crystal & symmetry & case & theory & remark & result \\
\hline
bare Ru(0001) & - & full inhibitor layer of 1,2,4-triazole (bound by triazole → C2H3N3*), 1.57 nm² cell, 3.8 molecules per nm² & r²SCAN+rVV10 & - & mean length of the N-Ru bonds to the surface 2.10 Å; mean length of the C-Ru bonds to the surface 2.34 Å; mean Bader charge of a molecule's largest adsorbed fragment -0.94 e; change in the cell's dipole moment from the uninhibited surface (positive if its positive end points outward) 1.77 e Å \\
a shorted capacitor of wurtzite Al0.67Sc0.33N (0001) between Pt(001) electrodes & - & 8 cation planes thick, ordered alloy with zigzag chains of the rarer cation, fcc Pt strained to fit the film, abrupt single-domain model & r²SCAN+rVV10 & not checked against measurements; the electrode is strained by up to 5.8% & out-of-plane polarization in the film's middle as a share of the bulk's 99 % \\
periodic bulk crystal of FeCl2 & C2/m & etch reaction FeCl2(s) + PMe3(g) → FeCl2(PMe3)(g) & rev-vdW-DF2//r²SCAN+rVV10 & only r2SCAN+rVV10 has a lab check's verdict & overall reaction energy per atom removed 0.51 eV \\
polar orthorhombic (Pca21) Hf0.5Zr0.5O2 with Ce on 18.8% of the cation sites & - & stress-free, one quasi-random Hf13Zr13Ce6O64 cell & HSE06 & not checked against measurements & Hill bulk modulus 208 GPa; Hill shear modulus 97 GPa \\
gas-phase dissociation RhCp(CO)(PF3)⁻ → RhCp(PF3)⁻ + CO & - & - & ωB97M-V//ωB97X-D3(BJ) & not checked against measurements; far from the other functionals & dissociation energy at 0 K 1.17 eV \\
HfSiO4 & I41/amd & Ga on Hf's site & DD-RSH-CAM & this method missed its lab check & transition level above valence band (+1/-1) 2.01 eV; transition level below conduction band (+1/-1) 6.85 eV; transition level above valence band (-1/-3) 7.40 eV; transition level below conduction band (-1/-3) 1.46 eV \\
O vacancy near the amorphous SiO2/β-Ga2O3(-201) interface & - & 1.4 Å from interface 1 in a-SiO2, coordinated by 2 Si & TASK & one site in one model; a metastable level in HSE06; not converged with the cell's size; the same calculation in HSE06 missed its lab check & transition level above valence band of β-Ga2O3 (+2/+1) 2.91 eV \\
Ir & Fm-3m & open step along [11-2] on the (111) surface, unreconstructed, one layer high, from the vicinal (465) surface with terraces 13.6 Å wide & RPBE on rescaled PBEsol geometries & the same calculation in r2SCAN+rVV10 missed its lab check & step formation energy per period 1157 meV; step formation energy per length 243.0 meV/Å \\
an isolated pair of neutral As and La atoms & - & lowest electronic state found & scalar-relativistic r²SCAN & - & highest occupied orbital energy (0.3 Å apart) -3.66 eV; highest occupied orbital energy (0.35 Å apart) -2.76 eV; highest occupied orbital energy (0.4 Å apart) -4.64 eV; highest occupied orbital energy (0.45 Å apart) -3.68 eV; highest occupied orbital energy (0.5 Å apart) -3.71 eV; highest occupied orbital energy (0.6 Å apart) -4.11 eV \\
dissociation of adsorbed CHOH into adsorbed COH and adsorbed H on the Ru/Si-terminated (110) surface of CsCl-type RuSi & - & - & RPBE//rev-vdW-DF2 & not checked against measurements & reaction energy (each species adsorbed separately) 0.39 eV \\
electron-induced loss of a singly charged chlorine cation from gas-phase WHCl4 leaving neutral WHCl3 and 2 free electrons & - & - & B2GP-PLYP-D3(BJ)//ωB97X-D3(BJ) & not checked against measurements & thermochemical threshold energy at 0 K 15.88 eV \\
amorphous SiO2 containing one OH for every six silicon atoms (simulated as Si36O75H6) & - & reaction Si-O + H2O → Si-OH + H-O of one molecule with one Si-O bond, one bond chosen as representative, 1.61 Å long, coordination 4 O at the attacked Si and 2 Si at the leaving O, angle at that O 171° & transition-state theory on r²SCAN+rVV10 & not checked against measurements; the glass is a bond-switching model; rough, as the saddle's unstable mode wasn't resolved; no tunnelling or back reaction & log10 of the prefactor in s⁻¹ (including the zero-point term, 25 °C) 12.9; log10 of the rate constant in s⁻¹ (once the molecule is beside the bond, 400 °C) 0.5; log10 of the rate per bond in s⁻¹ (in equilibrium with the gas at 1 bar, 400 °C) -4.6; log10 of the prefactor in s⁻¹ (including the zero-point term, 400 °C) 12.5; log10 of the rate constant in s⁻¹ (once the molecule is beside the bond, 900 °C) 5.5; log10 of the rate per bond in s⁻¹ (in equilibrium with the gas at 1 bar, 900 °C) -0.6 \\
AsH3 on W(110) precovered with 0.5 ML O in threefold hollow sites, (2×1) cell & - & molecular adsorption, coverage 0.88 nm⁻² & RPBE & not checked against measurements; at best metastable, as a reacted form is lower in r2SCAN+rVV10 & adsorption energy (negative if bound) -0.22 eV \\
wurtzite AlN with 16.7% Sc on the cation sublattice & - & (0001) film, biaxial strain ε = 0%, one quasi-random cation arrangement in an Al40Sc8N48 cell & LDA & the same calculation in r2SCAN+rVV10 missed its lab check & electromechanical coupling kt² 14.9 % \\
RuAl & #221 & one B atom captured by the Al monovacancy, 8 Ru and 6 Al around B, counting Al vacancy formation relative to pure Al, B chemical potential set by its α-rhombohedral phase & r²SCAN+rVV10 on rescaled r²SCAN geometries & not checked against measurements & solution energy (without zero-point energy) 2.19 eV \\
single Ir atom on freestanding 1T-ZrS2 monolayer with one S vacancy in the top S layer & - & activated state for permeation through the membrane & r²SCAN+rVV10 & - & height above the sheet's mid-plane 0.25 Å; Bader charge of Ir -0.77 e; Hirshfeld moment of Ir 0.53 μB; net spin moment 1 μB; shortest Ir-S distance 2.42 Å; shortest Ir-Zr distance 2.47 Å \\
Ge-doped layered hexagonal Al0.67Sc0.33N with charge-compensating cation vacancies (Ge on 18.8%, vacancies on 6.25% of cation sites), layers held flat & - & zero external stress, random alloy modelled by one Al20Sc16Ge9N48 SQS & r²SCAN+rVV10 & - & mean Bader charge of Al 2.51 e; mean Bader charge of Sc 1.89 e; mean Bader charge of Ge 2.09 e; mean Bader charge of N -2.07 e \\
pristine monoclinic HfO2(001) & - & etch step *HfBr + HBr(g) → *HfBr-Br + H (on 1 O) (HBr splitting its H-Br bond; once the site has reacted with 1 HBr), 1.06 nm² supercell & ωB97M-V//r²SCAN+rVV10 & not checked against measurements; the surface is metastable, as it has a lower form & adsorption energy before reaction (negative if bound) -0.55 eV; reaction energy (from the separated reactants to the product) -1.27 eV \\
Si & - & C–H complex (C_Si–H_i), total magnetic moment 0 μB for q = +1 and 1 μB for q = 0 & HISS & other motions may carry the capture; such barriers missed their lab check, and real ones can be far lower & Marcus capture barrier (electron capture at charge +1) 2.12 eV \\
gas-phase dissociative electron attachment e⁻ + TiCl3(NHMe) → TiCl2(NHMe) + Cl⁻ & - & - & B2GP-PLYP-D3(BJ)//ωB97X-D3(BJ) & not checked against measurements & thermochemical threshold energy at 0 K 0.75 eV \\
amorphous InGaZnO_x (In/Ga/Zn molar ratio 5/1/6) & - & In atom (neighbours O at 2.04, 2.08, 2.17, 2.17 and 2.27 Å; nearest metal Zn at 3.06 Å), no defects, quench #1 & r²SCAN ΔSCF & not checked against measurements; a learned potential made the glass & core-level In 3d binding-energy shift (relative to its element's mean in the defect-free film) 0.00 eV \\
gaseous SiH2Br & - & name: bromosilyl radical & r²SCAN-D4//ωB97X-D3(BJ) & not checked against measurements & vertical ionization energy 8.80 eV; vertical electron affinity 1.09 eV; adiabatic electron affinity 1.83 eV; anion vertical detachment energy 2.43 eV \\
MoF6 on freestanding 1L-WSe2 & - & molecular adsorption, coverage 0.66 nm⁻² & HSE06-D3//r²SCAN+rVV10 & not checked against measurements; the program warned about an electronic state; the gap nearly closes, so it's sensitive to the cell and method & adsorption energy (negative if bound) -0.49 eV \\
(Ca, Zr) co-doped layered hexagonal Al0.75Sc0.25N with 2.08% Ca and 2.08% Zr on the cation sites, layers held flat & - & zero external stress, random alloy modelled by one Al34Sc12ZrCaN48 SQS & LDA & not checked against measurements & energy relative to the wurtzite phase 66.8 meV per formula unit \\